Computed values

Crystal; Symmetry; System; Method; Remark; ΔP_min, lowest principal value of the transition-state elastic dipole tensor less the orientational average of the ground-state one (P > 0 for expansion) [eV]; Intermediate principal value of the saddle-point elastic dipole tensor relative to the orientation-averaged ground state (positive = expansive) [eV]; max. principal value of the migration dipole tensor, transition state minus orientational average of the ground state (> 0 for expansion) [eV]
wurtzite BeO; P6₃mc, no. 186; Pdᵢ diffusion, path: the lowest for long-range travel within one plane, charge 0; hybrid DFT (HSE06); not checked against measurements; -3.2; 3.2; 6.5
rutile SnO₂; -; Zrᵢ diffusion, path: the lowest for long-range travel along one line, charge +4; DFT (PBEsol); not checked against measurements; -7.4; 3.8; 3.8
zinc-blende ZnS; F-43m; Br migration by the interstitial mechanism, path: the lowest for long-range travel, charge +1; DFT (r2SCAN); not checked against measurements; -2.9; -1.8; 2.4
cubic BAs; -; Geᵢ diffusion, path: the lowest for long-range travel, charge 0; DFT (r2SCAN); not checked against measurements; -12.3; -7.0; 10.9
zinc blende GaP; F4̄3m, no. 216; Hfᵢ diffusion, path: the lowest for long-range travel, charge +4; DFT (PBEsol); not checked against measurements; -7.5; 5.1; 5.1
α-quartz GeO₂; -; Clᵢ diffusion, path: the lowest for long-range travel along one line, charge -1; hybrid DFT (HSE06); "a rival form or path lies close; not checked against measurements"; -1.5; 0.6; 1.9
polar orthorhombic HfO₂; Pca2₁, no. 29; Coᵢ diffusion, path: the lowest for long-range travel along one line, charge 0; DFT (r2SCAN); "the supercell may bias an open shell's anisotropy; not checked against measurements"; -0.3; 5.9; 14.8
β-SiC; -; Ptᵢ diffusion, path: the lowest for long-range travel, charge +2; DFT (r2SCAN); "a rival form or path lies close; not checked against measurements"; -31.3; 0.5; 12.0
α-Al2O3; R-3c; C migration by the interstitial mechanism, path: the lowest for long-range travel, charge +4; DFT (PBEsol); "depends on the cell's size; a rival form or path lies close; not checked against measurements"; -6.6; 5.7; 20.6
cubic Sc2O3; Ia-3; Pt migration by the interstitial mechanism, path: the lowest for long-range travel, charge +2; hybrid DFT (HSE06); "a rival form or path lies close; not checked against measurements"; -2.6; 8.7; 14.3
monoclinic ZrO₂; -; Hfᵢ diffusion, path: the lowest for long-range travel along one line, charge +2; DFT (r2SCAN); "a rival form or path lies close; not checked against measurements"; 1.1; 12.6; 15.0
zinc blende Si₀.₅Ge₀.₅; -; Mnᵢ diffusion, an ordered alloy, path: the lowest for long-range travel, charge 0; DFT (r2SCAN); "an unconfirmed saddle; not checked against measurements"; 1.8; 2.5; 3.5